Computed values

1. B3-type ZnO with cation-site occupancies of 8.33% Li and 8.33% Al, stress-free, one quasi-random Zn40Li4Al4O48 cell: r2SCAN+rVV10 Bader charge of Zn (average) 1.28 e, Bader charge of Al (average) 2.56 e, Bader charge of Li (average) 0.89 e, Bader charge of O (average) -1.35 e
2. layered hexagonal ZnO doped with 8.33 cat% Co, held flat, stress-free, one quasi-random Zn44Co4O48 cell: r2SCAN+rVV10 Bader charge of Zn (average) 1.31 e, Bader charge of Co (average) 1.29 e, Bader charge of O (average) -1.31 e
3. layered hexagonal phase of ZnO containing lithium at 8.33% and scandium at 8.33% of the cation sites, constrained to stay flat, stress-free, one quasi-random Zn40Li4Sc4O48 cell: r2SCAN+rVV10 Bader charge of Zn (average) 1.30 e, Bader charge of Li (average) 0.90 e, Bader charge of Sc (average) 2.04 e, Bader charge of O (average) -1.33 e
4. wz-ZnO with In and compensating vacancies on 8.33% and 4.17% of the cation lattice sites, respectively, stress-free, one quasi-random Zn42In4O48 cell: r2SCAN+rVV10 Bader charge of Zn (average) 1.29 e, Bader charge of In (average) 1.86 e, Bader charge of O (average) -1.28 e
5. zincblende ZnO with 12.5% Y and 6.25% charge-compensating vacancies on the cation sublattice, stress-free, one quasi-random Zn39Y6O48 cell: r2SCAN+rVV10 Bader charge of Zn (average) 1.27 e, Bader charge of Y (average) 2.20 e, Bader charge of O (average) -1.31 e
6. wurtzite-structure ZnO containing 16.7 at.% sodium and 16.7 at.% yttrium relative to total cations, stress-free, one quasi-random Zn32Na8Y8O48 cell: r2SCAN+rVV10 Bader charge of Zn (average) 1.26 e, Bader charge of Na (average) 0.85 e, Bader charge of Y (average) 2.16 e, Bader charge of O (average) -1.34 e